CuSeO4·H2O in P-1
functional: r2SCAN
elastic constant C45: 4.5 GPa
elastic constant C46: -6.5 GPa
elastic constant C56: -7.3 GPa

TaPd4Au3 in C2/m, #12
functional: r2SCAN
orbital-resolved DOS at EF for Ta 5d (eV⁻¹ per Ta atom): 1.18
orbital-resolved DOS at EF for Pd 4d (eV⁻¹ per Pd atom): 0.29
orbital-resolved DOS at EF for Au 5d (eV⁻¹ per Au atom): 0.15

La3Pt6Ga2 in Im-3m
functional: r2SCAN
μ0M: 0.046 T
spin polarization at EF: 46 %

Ca6RhSb2 in P-62m, #189
functional: r2SCAN+rVV10
Rh atomic magnetic moment μ(Rh): -0.20 μ_B
Sb atomic magnetic moment μ(Sb): 0.04 μ_B

MgAl4VO8 in R3m
functional: r2SCAN+U
calculated band gap Eg: 1.5 eV

Ag8Te2S in C2/m, #12
functional: HSE06
bandgap calculated with spin–orbit coupling (SOC): 0.00 eV

W2AlGe3 in P4mm
functional: r2SCAN
real part of the relative permittivity at 633 nm: 20
imaginary part of the dielectric constant at a wavelength of 633 nm: 21

Hf2NbIr in P4/mmm
functional: r2SCAN
hyperbolic window width: 0.00 eV
interband ε2 averaged over 800–2500 nm: 48

ordered Hf0.5Ti0.5As in P-6m2, #187
functional: r2SCAN
real part of the relative permittivity at 633 nm: -1.7
imaginary part of the dielectric constant at a wavelength of 633 nm: 16

Ti2NbAlB8 in P6/mmm, #191
functional: r2SCAN
CIELAB lightness L*: 80
CIE a*: 1
CIELAB yellow-blue coordinate b*: 1
C*: 1

Mg3Mn2Si4O14 in C2/c
functional: r2SCAN+U
depth of the opposite-spin VBM below the overall VBM: 0.57 eV
opposite-spin conduction band edge above the CBM: 1.18 eV

BiScO3 in C2/c
functional: r2SCAN
mh* along b: 2.8 m_0
hole effective mass mh* at 15° from the (100) normal: 3.0 m_0
hole effective mass mh* at 15° from [001]: 4.1 m_0

TaVO5 in P4/n, #85
functional: r2SCAN+SOC
VB spin splitting: 0.00 meV
valence-band spin-splitting constant: 0.00 eV Å
spin-splitting energy ΔE (CB): 0.00 meV
linear spin-splitting coefficient of the conduction band: 0.00 eV Å

ScMn6P4 in P-6m2, #187
functional: r2SCAN
volume per atom: 13 Å3/atom

YNiAl4 in Pmma, #51
functional: r2SCAN
interband imaginary permittivity ε″ at 3 eV: 19
interband imaginary permittivity ε″ at 5 eV: 7.8

Ca2CdNpO6 in R3, #146
functional: r2SCAN+U
volume per atom: 14 Å3/atom